DFT results

HSE06-D3(BJ)//r²SCAN+rVV10 run on gaseous GaI3 (remark: only r2SCAN+rVV10 has a lab check's verdict) finished: dimerisation energy per dimer formed, with bound dimers negative = -0.96 eV